DFT results

compound; symmetry; system; method; remark; result
cubic Zn3MgSe4; P-43m; Ru on the Mg site (Ru_{Mg}), ordered structure, atoms exchanged with the bulk elements; DFT-HSE06; "a hybrid suits this metal reservoir poorly; not checked against measurements"; "formation energy (EF = Eg/2) 3.80 eV; preferred defect charge q with the electron chemical potential at mid-gap 0.00 e; formation energy at the VBM for charge state +2 2.25 eV; formation energy at the VBM for charge state +1 2.82 eV; formation energy at the VBM for charge state 0 3.80 eV; formation energy at the VBM for charge state -1 5.78 eV"
1T-HfS2; P-3m1; interstitial Ti, with the pure elements as reservoirs; DFT-HSE06; "a lower state may be missing; a hybrid suits this metal reservoir poorly; not checked against measurements"; "formation energy (EF = Eg/2) -2.65 eV; preferred defect charge q with the electron chemical potential at mid-gap 3 e; formation energy at the VBM for charge state +3 -5.45 eV; formation energy at the VBM for charge state +2 -4.51 eV; formation energy at the VBM for charge state +1 -2.83 eV"
tetragonal Al2SbAs; P-4m2; Sn on the As site (Sn_{As}), ordered structure, atoms exchanged with the bulk elements; rev-vdW-DF2 with HSE06 band edges; not checked against measurements; "formation energy (EF = Eg/2) 1.93 eV; preferred defect charge q with the electron chemical potential at mid-gap -1 e"
diamond-cubic Ge; Fd-3m; substitutional Nb (Nb_{Ge}), chemical potentials referenced to the elemental phases; rev-vdW-DF2 with HSE06 band edges; "an unsure finite-size correction; not checked against measurements"; "formation energy (EF = Eg/2) 2.84 eV; preferred defect charge q with the electron chemical potential at mid-gap -1 e"
stibnite Sb2S3; Pnma; interstitial Na, with the pure elements as reservoirs; rev-vdW-DF2 with HSE06 band edges; "a lower state may be missing; not checked against measurements"; "formation energy (EF = Eg/2) -0.96 eV; preferred defect charge q with the electron chemical potential at mid-gap 1 e"
cubic CdMg3Te4; P-43m; Cr on the Mg site (Cr_{Mg}), ordered structure, atoms exchanged with the bulk elements; rev-vdW-DF2 with HSE06 band edges; not checked against measurements; "formation energy (EF = Eg/2) 2.63 eV; preferred defect charge q with the electron chemical potential at mid-gap 0.00 e"
rhombohedral Bi2Se3; -; C at an interstitial site (C_{i}), chemical potentials referenced to the elemental phases; r2SCAN+rVV10 with HSE06 band edges; "a lower state may be missing; not checked against measurements"; "formation energy (EF = Eg/2) 4.19 eV; preferred defect charge q with the electron chemical potential at mid-gap 4 e"
YAG (Al5Y3O12); Ia-3d; Ce on the Y site (Ce_{Y}), chemical potentials referenced to the elemental phases; rev-vdW-DF2 with HSE06 band edges; not checked against measurements; "formation energy (EF = Eg/2) 0.70 eV; preferred defect charge q with the electron chemical potential at mid-gap 1 e"
monoclinic Al7InN8; Cm; Li on the Al site (Li_{Al}), ordered alloy, Wyckoff position 2a, coordinated by 4 N at an average distance of 1.91 Å, chemical potentials referenced to the elemental phases; DFT-HSE06; "a lower state may be missing; not checked against measurements"; "formation energy (EF = Eg/2) 4.21 eV; preferred defect charge q with the electron chemical potential at mid-gap -2 e; formation energy at the VBM for charge state +4 5.29 eV; formation energy at the VBM for charge state 0 6.26 eV; formation energy at the VBM for charge state -1 7.13 eV; formation energy at the VBM for charge state -2 8.75 eV"
ZrHfO4; P21; Li on the Hf site (Li_{Hf}), ordered structure, atoms exchanged with the bulk elements; rev-vdW-DF2 with HSE06 band edges; not checked against measurements; "formation energy (EF = Eg/2) 6.09 eV; preferred defect charge q with the electron chemical potential at mid-gap -3 e"
triclinic Ge4SeS3; P-1; Sb on the Se site (Sb_{Se}), ordered structure, atoms exchanged with the bulk elements; DFT-HSE06; not checked against measurements; "formation energy (EF = Eg/2) 1.46 eV; preferred defect charge q with the electron chemical potential at mid-gap -1 e; formation energy at the VBM for charge state +3 1.61 eV; formation energy at the VBM for charge state +1 1.71 eV; formation energy at the VBM for charge state 0 1.81 eV; formation energy at the VBM for charge state -1 2.28 eV"
ZnTe; F-43m; Br on Te's site, with the pure elements as reservoirs; DFT-HSE06; not checked against measurements; "formation energy (EF = Eg/2) 0.33 eV; preferred defect charge q with the electron chemical potential at mid-gap 1 e; formation energy at the VBM for charge state +1 -0.84 eV"
luzonite AlGa3As4; -; H at an interstitial site (H_{i}), ordered structure, atoms exchanged with the bulk elements; rev-vdW-DF2 with HSE06 band edges; "a lower state may be missing; not checked against measurements"; "formation energy (EF = Eg/2) 1.39 eV; preferred defect charge q with the electron chemical potential at mid-gap -1 e"
alpha-tellurium dioxide; P41212; Au at the Te position, chemical potentials referenced to the elemental phases; rev-vdW-DF2 with HSE06 band edges; not checked against measurements; "formation energy (EF = Eg/2) 3.24 eV; preferred defect charge q with the electron chemical potential at mid-gap -1 e"
Ga7AlAs8; F-43m; Cu on Ga's site, an ordered alloy, on the 4a site with 4 As neighbours at a mean 2.46 Å, with the pure elements as reservoirs; DFT-HSE06; not checked against measurements; "formation energy (EF = Eg/2) 1.71 eV; preferred defect charge q with the electron chemical potential at mid-gap -2 e; formation energy at the VBM for charge state 0 2.30 eV; formation energy at the VBM for charge state -1 2.50 eV; formation energy at the VBM for charge state -2 3.19 eV"
orthorhombic ZnMgO2; Pmc21; Co at an interstitial site (Co_{i}), ordered structure, atoms exchanged with the bulk elements; rev-vdW-DF2 with HSE06 band edges; "a lower state may be missing; an unsure finite-size correction; not checked against measurements"; "formation energy (EF = Eg/2) 2.88 eV; preferred defect charge q with the electron chemical potential at mid-gap 2 e"
orthorhombic ZrPbO3; Pbam; Co on the Zr site (Co_{Zr}), chemical potentials referenced to the elemental phases; rev-vdW-DF2 with HSE06 band edges; not checked against measurements; "formation energy (EF = Eg/2) 8.12 eV; preferred defect charge q with the electron chemical potential at mid-gap -2 e"
cubic Zn7MgSe8; F-43m; Mo at an interstitial site (Mo_{i}), ordered structure, atoms exchanged with the bulk elements; DFT-HSE06; "a lower state may be missing; a hybrid suits this metal reservoir poorly; not checked against measurements"; "formation energy (EF = Eg/2) 3.53 eV; preferred defect charge q with the electron chemical potential at mid-gap 2 e; formation energy at the VBM for charge state +3 0.34 eV; formation energy at the VBM for charge state +2 1.03 eV; formation energy at the VBM for charge state +1 2.46 eV; formation energy at the VBM for charge state 0 4.72 eV"
3C-GaP; -; Br on the P site (Br_{P}), chemical potentials referenced to the elemental phases; r2SCAN with HSE06 band edges; not checked against measurements; "formation energy (EF = Eg/2) 1.83 eV; preferred defect charge q with the electron chemical potential at mid-gap 2 e"
cubic Zn4SeS3; P-43m; Al at an interstitial site (Al_{i}), ordered structure, atoms exchanged with the bulk elements; r2SCAN with HSE06 band edges; "a lower state may be missing; an unsure finite-size correction; not checked against measurements"; "formation energy (EF = Eg/2) 2.45 eV; preferred defect charge q with the electron chemical potential at mid-gap 3 e"
rhombohedral Bi2Te3; R-3m; Ca on Bi's site, with the pure elements as reservoirs; DFT-HSE06; not checked against measurements; "formation energy (EF = Eg/2) -2.76 eV; preferred defect charge q with the electron chemical potential at mid-gap -1 e; formation energy at the VBM for charge state -1 -2.33 eV"
tetragonal AlInP2; P-4m2; Mn on the In site (Mn_{In}), chemical potentials referenced to the elemental phases; DFT-HSE06; "a hybrid suits this metal reservoir poorly; not checked against measurements"; "formation energy (EF = Eg/2) -0.48 eV; preferred defect charge q with the electron chemical potential at mid-gap -1 e; formation energy at the VBM for charge state 0 0.22 eV; formation energy at the VBM for charge state -1 0.66 eV"
monoclinic Al7BN8; Cm; Gd on the B site (Gd_{B}), ordered structure, atoms exchanged with the bulk elements; DFT-HSE06; "the guest's 4f shell is frozen; not checked against measurements"; "formation energy (EF = Eg/2) -1.78 eV; preferred defect charge q with the electron chemical potential at mid-gap 0.00 e; formation energy at the VBM for charge state 0 -1.78 eV"
orthorhombic Sb2Se3; Pnma; interstitial Mo, with the pure elements as reservoirs; rev-vdW-DF2 with HSE06 band edges; "a lower state may be missing; not checked against measurements"; "formation energy (EF = Eg/2) 1.22 eV; preferred defect charge q with the electron chemical potential at mid-gap 3 e"